With HSEsol, we obtain for a neutral nitrogen-site vacancy (site 2 of 4) in Hf4NbCN4 [R3m, #160] (supercell of 30 atoms) a DOS near E_F (about ±0.4 eV) of 0.271 states/eV per atom.
With r²SCAN, we obtain for yttrium-site bismuth (site 1 of 2) in Y6SiS5 [C2/m, #12] (1 out of 18) an energy of substitution of 3.97 eV.
With v2-sregTM, we obtain for the (110) surface of Pt4Cu [I4/m, #87] (t_film = 4.3 Å) a DOS near E_F (about ±0.2 eV) of 1.652 states/eV per atom.
Calculations on BaAs3 [P21/c] with LDA (remark: doubtful: it includes the strain energy of another functional's geometry) yield a formation energy of -0.64 eV per atom.
With r²SCAN, we obtain for Al4Ta2C5 [C2/m, #12] a DOS near E_F (about ±0.4 eV) of 0.135 states/eV per atom.
With r²SCAN, we obtain for a neutral platinum-on-yttrium antisite defect (next to 5 Ga and 2 Pt) in Y4PtGa3 [Cm, #8] (supercell of 32 atoms) an avg. 1NN radial relaxation around the defect (+ outward, − inward) of -0.233 Å and a largest host-atom relaxation distance of 1.249 Å.
Calculations on tin-site germanium in PbSnS2 [R3m, #160] (1 out of 7) with HSE06 yield a calculated largest gap near E_F of 0.812 eV and a calculated energy separation between the highest filled and lowest empty states of 0.812 eV. Measurements on undoped PbSnS2 (Pnma) find an optical gap of 1.05 eV.
Calculations on selenium-site tellurium in Cu2CdSnS2Se2 [Fmm2, #42] (1 out of 8) with LDA (remark: doubtful: it includes the strain energy of another functional's geometry) yield an energy of substitution of 0.63 eV.
With MS-B86bl, we obtain for the (100) surface of Ir2Pt [I4/mmm] (6.8 Å film) a DOS near E_F (about ±0.2 eV) of 1.518 states/eV per atom.
With r²SCAN, we obtain for nitrogen-site phosphorus in L-Mg2NF (1 out of 10) an energy of substitution of 2.50 eV.
Calculations on the (111) surface of Mn3Ir [Pm-3m, #221] (t_film = 4.1 Å) with PBEsol+DMFT yield a largest paramagnetic-state d-shell local moment at long times of 0.775 μ_B, a maximum instantaneous local moment of a d shell of 2.305 μ_B and a quasiparticle mass enhancement 1/Z of 1.816.
Calculations on Mg3Ga [Pm-3m, #221] with PET-OMat-S (machine-learned potential) yield an atomic volume of 20.5 Å3/atom.
With PBEsol+DMFT, we obtain for platinum-site aluminum (next to 6 Fe, 6 Mn, 1 Pd and 1 Pt) in Mn3Fe6Pt2Pd [Pmm2, #25] (1 out of 4) a largest paramagnetic-state d-shell local moment at long times of 3.642 μ_B and a maximum instantaneous local moment of a d shell of 3.780 μ_B.
With HSE12s, we obtain for the (100) surface of CaCo2B2N [I4/mmm, #139] (t_film = 6.9 Å) a net spin moment of 0.57 μB per atom.
Calculations on bismuth-site antimony in MnBiNbO5 [P1, #1] (1 out of 4) with TASK yield a total magnetization of the cell of 0.000 μ_B and a highest spin moment of any atom of 4.629 μ_B.
Calculations on indium-site hafnium (site 2 of 5) in In5Al2PAs6 [Imm2, #44] (1 out of 10) with PBEsol (remark: doubtful) yield a total magnetization of the cell of 0.167 μ_B and a highest spin moment of any atom of 0.060 μ_B.